First-principles data

With hybrid DFT (HSE06), we obtain for the Mg(Ga)–Fe(Ga) pair in β-Ga2O3 (charge +1, spin 3/2, on the Ga site with 6 O at a mean 2.00 Å and the Ga site with 6 O at a mean 2.00 Å, about C1 symmetry, nucleus: Mg with 6 O at 1.97 to 2.20 Å, part of the defect, 3.08 Å from the atom with the most spin) (remark: the ground state is unsure) a local spin population from Voronoi analysis of 0.004 electrons, a s-projected spin magnetization within the atom's PAW sphere of 0.001 electrons and a p-orbital spin population in the atom's PAW sphere of 0.001 electrons.
Calculations on Ta on Ga's site in zinc-blende GaAs (F-43m) (charge 0, spin 1, about Td symmetry, nucleus: Ga with 4 As at 2.45 to 2.46 Å, 4.04 Å from the atom with the most spin, mean of 12 alike) with DD-PBE0 on HSE06 geometries yield a local spin population from Voronoi analysis of 0.022 electrons.
With r2SCAN on HSE06 geometries, we obtain for the La(Hf)–F(O) pair in HfZrO4 (#7) (polar orthorhombic phase, Hf and Zr in alternate (001) planes, charge -1, spin 1/2, on the O site with 1 Hf and 2 Zr at a mean 2.11 Å, about C1 symmetry, nucleus: Zr with 7 O at 2.07 to 2.21 Å, 3.31 Å from the atom with the most spin) a local spin population from Voronoi analysis of 0.102 electrons.
Calculations on Cl on C's site next to vanadium (V, which isn't a vacancy) on Si's site in 4H-SiC (P63mc) (4H polytype, charge +2, spin 1, on the quasi-cubic site of C and the quasi-cubic site of Si, about C3v symmetry, nucleus: V with 4 C at 1.98 to 2.41 Å and 1 Cl at 2.35 Å, part of the defect and with the most spin) with PBEsol on HSE06 geometries yield a local spin population from Voronoi analysis of 1.563 electrons.
With r2SCAN on HSE06 geometries, we obtain for the Zn(i) defect in zinc-blende SiGe (an ordered alloy, charge +1, spin 1/2, about Td symmetry, nucleus: Ge with 4 Si at 2.40 Å, 4.81 Å from the atom with the most spin, mean of 4 alike) a local spin population from Voronoi analysis of 0.000 electrons.
With r2SCAN on HSE06 geometries, we obtain for the Lu(Hf) defect in m-HfO2 (charge +1, spin 1, about C1 symmetry, nucleus: O with 3 Hf at 2.05 to 2.15 Å, 2.66 Å from the atom with the most spin) (remark: a lower, rearranged state exists) a local spin population from Voronoi analysis of 0.076 electrons.
Calculations on the N(O)–N(O) pair in hexagonal La2O3 (#164) (charge +2, spin 1, on the O site with 6 La at a mean 2.73 Å and the O site with 4 La at a mean 2.39 Å, about Cs symmetry, nucleus: La with 6 O at 2.31 to 2.86 Å and 1 N at 2.70 Å, 2.7 Å from the atom with the most spin, mean of 2 alike) with PBEsol on HSE06 geometries yield a local spin population from Voronoi analysis of 0.044 electrons.
Calculations on the Au(Ga) defect in wurtzite GaN (#186) (charge -1, spin 1/2, about C3v symmetry, nucleus: Au with 4 N at 2.15 to 2.22 Å, part of the defect and with the most spin) with DD-PBE0 on HSE06 geometries yield a local spin population from Voronoi analysis of 0.408 electrons.
Calculations on the Ni(Si) defect in Si2N2O (#36) (charge -1, spin 3/2, about C1 symmetry, nucleus: Si with 1 O at 1.63 Å and 3 N at 1.69 to 1.73 Å, 3.05 Å from the atom with the most spin) with DD-PBE0 on HSE06 geometries yield a local spin population from Voronoi analysis of 0.009 electrons.
Calculations on the P(Ga) defect in cubic GaP (charge +1, spin 1/2, about C3v symmetry, nucleus: Ga with 4 P at 2.34 to 2.36 Å, 2.34 Å from the atom with the most spin, mean of 3 alike) with hybrid DFT (HSE06) yield a local spin population from Voronoi analysis of 0.013 electrons, a s-projected spin magnetization within the atom's PAW sphere of -0.002 electrons, a p-orbital spin population in the atom's PAW sphere of -0.002 electrons and an atomic d spin population ρ_d (PAW sphere) of 0.009 electrons.
With r2SCAN on HSE06 geometries, we obtain for the V(Ga)–W(In) pair in InGaZnO4 (#10) (Ga and Zn ordered in rows, charge -1, spin 1/2, on the In site with 6 O at a mean 2.19 Å, about C1 symmetry, nucleus: O with 1 W at 2.00 Å, 1 Ga at 2.09 Å and 2 In at 2.27 to 2.31 Å, 2.0 Å from the atom with the most spin) (remark: sensitive to the k-mesh) a local spin population from Voronoi analysis of 0.046 electrons.
Calculations on the V(Hf)–Si(Hf) pair in HfSiO4 (#141) (charge -1, spin 1/2, about C1 symmetry, nucleus: Hf with 8 O at 2.08 to 2.30 Å, 4.24 Å from the atom with the most spin) with PBEsol on HSE06 geometries yield a local spin population from Voronoi analysis of 0.000 electrons.
Calculations on the Li(i)–Au(Si) pair in diamond cubic Si (charge 0, spin 1, about C3v symmetry, nucleus: Si with 4 Si at 2.36 Å, 5.95 Å from the atom with the most spin, mean of 6 alike) with r2SCAN on HSE06 geometries (remark: the ground state is unsure) yield a local spin population from Voronoi analysis of 0.033 electrons.
With PBEsol on HSE06 geometries, we obtain for the Si(In)–O(P) pair in cubic InP (#216) (charge +1, spin 1/2, about Cs symmetry, nucleus: In with 4 P at 2.55 to 2.57 Å, 4.16 Å from the atom with the most spin, mean of 2 alike) (remark: this charge is never the stable one) a local spin population from Voronoi analysis of 0.013 electrons.
With DD-PBE0 on HSE06 geometries, we obtain for the Re(Si) defect in beta-Si3N4 (charge +1, spin 1, about Cs symmetry, nucleus: Si with 4 N at 1.73 to 1.76 Å, 3.25 Å from the atom with the most spin, mean of 2 alike) a local spin population from Voronoi analysis of 0.014 electrons.
With hybrid DFT (HSE06), we obtain for Cr on Al's site in α-Al2O3 (R-3c) (charge -2, spin 5/2, about C3 symmetry, nucleus: Al with 6 O at 1.80 to 2.10 Å, 2.87 Å from the atom with the most spin, mean of 3 alike) a local spin population from Voronoi analysis of 0.007 electrons and an atomic d spin population ρ_d (PAW sphere) of 0.002 electrons.